DFT results

We ran ωB97X-D3(BJ) on the gas-phase abstraction Ru(C2H5)Cp(CO)2 + NH2 → Ru(C2H4)Cp(CO)2 + NH3 and found that its net atomic charge of Ru in the first product by Hirshfeld partitioning is 0.32 e, its N-H distance (new bond, second product) is 1.01 Å, its BO_Mayer(N–H) of the new bond in product 2 is 1.00 and its q_Hirshfeld(N) in product 2 is -0.33 e.

When the gas-phase abstraction Ru(cymene)(tmm) + OH → Ru(cyclo[C(CH(CH3)2)CHCHC(CH2)CHCH])(tmm) + H2O (cymene: p-cymene, tmm: trimethylenemethane) is calculated with ωB97X-D3(BJ), the net atomic charge of Ru in the first product by Hirshfeld partitioning is 0.35 e, the O-H distance (new bond, second product) is 0.96 Å, the BO_Mayer(O–H) of the new bond in product 2 is 1.00 and the q_Hirshfeld(O) in product 2 is -0.33 e.

We ran ωB97X-D3(BJ) on the gas-phase abstraction Ru(cymene)(chd) + H → Ru(cyclo[C(CH(CH2)(CH3))CHCHC(CH3)CHCH])(chd) + H2 (chd: 1,3-cyclohexadiene, cymene: p-cymene) and found that its net atomic charge of Ru in the first product by Hirshfeld partitioning is 0.32 e, its length of the new H-H bond in the second product is 0.76 Å and its H–H Mayer bond order (newly formed bond, second product) is 1.00.

We ran ωB97X-D3(BJ) on the gas-phase abstraction Ru(EtCp)(dmpd) + H → Ru(CH3C(CH2)CHC(CH2)CH2)(EtCp) + H2 (dmpd: 2,4-dimethylpentadienyl) and found that its net atomic charge of Ru in the first product by Hirshfeld partitioning is 0.41 e, its length of the new H-H bond in the second product is 0.76 Å and its H–H Mayer bond order (newly formed bond, second product) is 1.00.

When the gas-phase abstraction Ru(C2H5)Cp(CO)2 + H → Ru(C2H4)Cp(CO)2 + H2 is calculated with ωB97X-D3(BJ), the net atomic charge of Ru in the first product by Hirshfeld partitioning is 0.32 e, the length of the new H-H bond in the second product is 0.76 Å and the H–H Mayer bond order (newly formed bond, second product) is 1.00.